First-principles data

NiV2Se6 (C2/m) | r²SCAN+rVV10 | N_3d(EF) of Ni in states/(eV·Ni atom) 0.30 | N_3d(EF) of V in states/(eV·V atom) 0.57 | N_4p(EF) of Se in states/(eV·Se atom) 0.14
Nb4Mo3Re (Pmmm) | DFT (r2SCAN) | N_4d(EF) of Nb in states/(eV·Nb atom) 0.33 | N_4d(EF) of Mo in states/(eV·Mo atom) 0.57 | N_5d(EF) of Re in states/(eV·Re atom) 0.41
HfZrS (P3m1) | DFT (r2SCAN) | N_5d(EF) of Hf in states/(eV·Hf atom) 0.36 | N_4d(EF) of Zr in states/(eV·Zr atom) 0.39 | N_3p(EF) of S in states/(eV·S atom) 0.024
Sc3Fe2Ge4 (P-1) | DFT (r2SCAN) | N_3d(EF) of Sc in states/(eV·Sc atom) 0.56 | N_3d(EF) of Fe in states/(eV·Fe atom) 0.59 | N_4s(EF) of Ge in states/(eV·Ge atom) 0.011 | N_4p(EF) of Ge in states/(eV·Ge atom) 0.13
LiPaIr (P4/nmm) | DFT (r2SCAN) | N_6d(EF) of Pa in states/(eV·Pa atom) 0.38 | N_5f(EF) of Pa in states/(eV·Pa atom) 0.81 | N_5d(EF) of Ir in states/(eV·Ir atom) 0.060
LaPt3Cu2 (P6/mmm) | DFT (r2SCAN) | N_5d(EF) of La in states/(eV·La atom) 0.50 | N_4f(EF) of La in states/(eV·La atom) 0.052 | N_5d(EF) of Pt in states/(eV·Pt atom) 0.32 | N_3d(EF) of Cu in states/(eV·Cu atom) 0.099
Mg3PdPt2In3 (P-62m) | DFT (r2SCAN) | N_4d(EF) of Pd in states/(eV·Pd atom) 0.12 | N_5d(EF) of Pt in states/(eV·Pt atom) 0.19 | N_5s(EF) of In in states/(eV·In atom) 0.088 | N_5p(EF) of In in states/(eV·In atom) 0.45
BaSr14La (P4/mmm) | DFT (r2SCAN) | N_5d(EF) of Ba in states/(eV·Ba atom) 0.82 | N_4d(EF) of Sr in states/(eV·Sr atom) 0.57 | N_5d(EF) of La in states/(eV·La atom) 1.82 | N_4f(EF) of La in states/(eV·La atom) 0.14
CaYGa2 (Fm-3m) | DFT (r2SCAN) | N_3d(EF) of Ca in states/(eV·Ca atom) 0.34 | N_4d(EF) of Y in states/(eV·Y atom) 0.61 | N_4s(EF) of Ga in states/(eV·Ga atom) 0.033 | N_4p(EF) of Ga in states/(eV·Ga atom) 0.36
ErPdSn (Pnma) | DFT (r2SCAN) | N_5d(EF) of Er in states/(eV·Er atom) 0.52 | N_4d(EF) of Pd in states/(eV·Pd atom) 0.20 | N_5s(EF) of Sn in states/(eV·Sn atom) 0.021 | N_5p(EF) of Sn in states/(eV·Sn atom) 0.39
YZrAu2 (Amm2) | DFT (r2SCAN) | N_4d(EF) of Y in states/(eV·Y atom) 0.73 | N_4d(EF) of Zr in states/(eV·Zr atom) 1.18 | N_5d(EF) of Au in states/(eV·Au atom) 0.078
LuZn3 (Pnma) | DFT (r2SCAN) | N_5d(EF) of Lu in states/(eV·Lu atom) 0.89 | N_4f(EF) of Lu in states/(eV·Lu atom) 0.001 | N_3d(EF) of Zn in states/(eV·Zn atom) 0.010